DFT results

With ωB97M-V/SMD//B3LYP-D4, we obtain for the intermediate in the aqueous oxidation of the Si-C bond of Si(OH)F2-CH3 (a cluster model of a low-k organosilicate) by HO2⁻ (3 further explicit waters, etchant at 1 mol/L, multistep oxidation; at this point: adduct) a Si-C Wiberg bond order (bond to the leaving group) of 0.75, an IAO charge on the central Si atom of 1.86 e and an IAO atomic charge on the departing C atom of -0.93 e.

Calculations on a surface O atom (bonded to 3 Hf, and to B of the adsorbate; 1.1 Å below the adsorbate-free surface's top heavy atom) beside intact adsorbed BH3 on hydroxylated monoclinic HfO2(-111), with 2.3 terminal OH and 2.3 bridging OH per nm² (coverage 0.76 per nm²) with r2SCAN+rVV10 yield a shortest O–Hf bond of 2.11 Å, a maximum bond distance r_max(O–Hf) of 2.31 Å and a length of the O-B bond to the adsorbed species of 1.50 Å.

Calculations on cluster of 3 Au atoms on Si(111) terminated by a single H on each top Si atom (most stable structure found, including reactions with the surface) with r2SCAN+rVV10 (remark: this method missed its lab check; it reacts with the surface, and a lower structure may well be missing) yield an energy gain per atom on clustering of isolated adatoms (positive if clustering is favourable) of 1.00 eV.

Calculations on Cd on Ge's site in rutile GeO2 (P42/mnm) with HSE06 (remark: the host's gap may be too narrow) yield a (0/-1) charge transition level above the VBM of 0.71 eV, a (0/-1) charge transition level below the CBM of 3.06 eV, a (-1/-2) charge transition level above the VBM of 1.44 eV and a (-1/-2) charge transition level below the CBM of 2.33 eV.

With r²SCAN, we obtain for Sb on Y's site in cubic Y2O3 (Ia-3) (in its lowest form at each charge) (remark: not checked against measurements) a lowest eigenvalue of the elastic dipole tensor in charge state 0 (positive for lattice expansion) of 2.0 eV, a middle principal value of the elastic dipole tensor Pij at q = 0 (positive = expands the crystal) of 2.0 eV and a largest eigenvalue of the defect force-dipole tensor at charge 0 (positive when the defect expands the lattice) of 2.3 eV.

Calculations on scandium-site magnesium in bixbyite O₃Sc₂ (Sc site with O coordination number 6 and average bond distance 2.12 Å, supercell moment 2 μB for charge +1, 1 μB for charge 0) with HSE06 (remark: the same atoms are lower as another defect; the carrier changes its orbital on the way; from an extrapolated curve; such barriers missed their lab check, and real ones can be far lower) yield an Eb,p (classical, CC diagram, q = 0 before capture) of 0.07 eV and an Eb (Marcus), hole capture, q = 0 of 0.09 eV.

Calculations on an O atom (neighbours Zn at 1.86 Å (which has 3 O), Zn at 1.89 Å (4 O), In at 2.05 Å (5 O)) in low-density a-InGaZnO₄ (ρ = 5.24 g/cm³) (pristine, quenched model 8, 1 eV broadening, energies calibrated against the measured ZnO peak) with r2SCAN with a full core hole (remark: such values missed their lab check; a learned potential made the glass) yield a photon energy at which the O K-edge absorption cross section first reaches 0.25 Mb of 531.73 eV, an O K-edge XAS centroid (528–548 eV) of 538.43 eV, an energy of the 1st of 5 peaks in the oxygen K-edge X-ray absorption spectrum of 533.1 eV, an energy of the 2nd of 5 maxima in the oxygen K-edge X-ray absorption spectrum of 534.9 eV, an oxygen K-edge NEXAFS peak position (3rd peak out of 5) of 537.4 eV and an O K-edge XAS peak position (4th of 5 peaks) of 540.0 eV.

With r2SCAN ΔSCF, we obtain for oxygen-site chlorine adjacent to gallium-site magnesium in beta-Ga₂O₃ (charge 0, on the Ga site with 6 O at 1.94 to 2.07 Å and the O site with 3 Ga at 1.84 to 1.94 Å, atom: Mg with 5 O at 1.96 to 2.14 Å and 1 Cl at 2.40 Å, part of the defect) (remark: such values missed their lab check, which had only other elements; the frozen core may make Mg's shifts 10 to 20% too large) a Mg 2p core-level shift with respect to Mg_Ga in the -1 charge state of 0.66 eV, a Mg 2p BE shift due to initial-state effects, relative to the Mg-on-Ga defect at q = -1 of 0.73 eV and a final-state contribution to the Mg 2p core-level shift relative to Mg on the Ga site in charge state -1 of -0.07 eV.